an ordinary silicon-silicon bond near the boundary between nitridated SiO$_2$ and the Si(001) surface (1.2 Å into the Si from interface 1, total charge 0, reaction: Si-Si + H2 → Si-H + H-Si) was studied in RPBE + transition-state theory with a kT/h prefactor (remark: one path at one site in one model; not checked against measurements), where its common logarithm of the forward rate coefficient in s⁻¹, with zero-point correction, at 125 °C equals -14.1, its common logarithm of the forward rate coefficient in s⁻¹, with zero-point correction, at 400 °C equals -2.8, its zero-point-corrected log10 of the reverse reaction rate in s⁻¹ at 125 °C equals 1.0 and its zero-point-corrected log10 of the reverse reaction rate in s⁻¹ at 400 °C equals 6.1.
Within HSE06 + transition-state theory with a kT/h prefactor, a Si dangling bond with three C back bonds near the interface of SiO$_2$ on 4H-SiC{0001} polar faces (0.8 Å into the 4H-SiC from interface 1, the Si face, (0001), of 4H-SiC against SiO2, total charge 0, reaction: Si-H → bare Si + H in a nearby bond) (remark: one path at one site in one model; the bonds that change differ from those named; an end point may not be fully relaxed; the reactants have a lower arrangement; a lower spin state wasn't relaxed; this method missed its lab check) is found to have a common logarithm of the forward rate coefficient in s⁻¹, with zero-point correction, at 125 °C of -37.7 and a common logarithm of the forward rate coefficient in s⁻¹, with zero-point correction, at 400 °C of -16.8.
Si dangling bond (two Si and one O back bonds) near the interface of HfO$_2$ on Si(001) with a SiO$_2$ interlayer (0.5 Å into the Si from interface 4, the lower (001) face of Si against SiO2, total charge 0, reaction: Si-H + H′2 → Si-H′ + HH′) was studied in HISS + transition-state theory with a kT/h prefactor (remark: one path at one site in one model; the reactants have a lower arrangement; the same calculation in HSE06 missed its lab check), where its common logarithm of the forward rate coefficient in s⁻¹, with zero-point correction, at 125 °C equals -9.3 and its common logarithm of the forward rate coefficient in s⁻¹, with zero-point correction, at 400 °C equals 0.0.
A Si dangling bond (backed by two Si and one Ge, a centre of the Pb family) near the interface of SiO$_2$ on Si$_{0.75}$Ge$_{0.25}$(001) with the in-plane lattice parameter of the Si$_{0.75}$Ge$_{0.25}$ fixed to that of Si (0.9 Å into the Si0.75Ge0.25 from interface 1, total charge 0, reaction: Si-H → H in one of that atom's back bonds) was studied in r²SCAN + transition-state theory with a kT/h prefactor (remark: one path at one site in one model; the same calculation in HSE06 missed its lab check), where its common logarithm of the forward rate coefficient in s⁻¹, with zero-point correction, at 125 °C equals -8.7 and its common logarithm of the forward rate coefficient in s⁻¹, with zero-point correction, at 400 °C equals 0.3.
an O vacancy near the interface of amorphous SiO2 on amorphous InGaZnO4 (model 2) (6.6 Å into the amorphous InGaZnO4 from interface 1, total charge 0, reaction: the O vacancy + H2 → 2 H on its cations) was studied in HSE06 + transition-state theory with a kT/h prefactor (remark: one path at one site in one model; not checked against measurements), where its common logarithm of the forward rate coefficient in s⁻¹, with zero-point correction, at 125 °C equals -2.1, its common logarithm of the forward rate coefficient in s⁻¹, with zero-point correction, at 400 °C equals 4.3, its zero-point-corrected log10 of the reverse reaction rate in s⁻¹ at 125 °C equals -11.1 and its zero-point-corrected log10 of the reverse reaction rate in s⁻¹ at 400 °C equals -1.1.